* tetragonal Al2Cr in I41/amd, (001) surface plane, 11.5 Å slab: DFT (LDA) density of states N(E) averaged over approximately E_F ± 0.2 eV 0.597 states/eV per atom, spin polarization around the Fermi energy 12.48 %, maximum local spin moment 3.453 Bohr magnetons